First-principles data

According to HISS, substitutional carbon (C_O) with additional hydrogen near the a-HfO2/a-InGa3Zn2O8 heterointerface (6.8 angstroms inside the InGa3Zn2O8 (amorphous) from interface 2) (remark: one site in one model; a metastable level in HSE06; the glass itself may hold the carrier; the passivant doesn't stay bonded at the defect; includes a wider rearrangement of the stack; an unsure charge correction; its depth differs with its charge; the same calculation in HSE06 missed its lab check) has a thermodynamic charge-state transition energy (+7/+5) measured from the valence band top of amorphous InGa3Zn2O8 of 3.53 eV.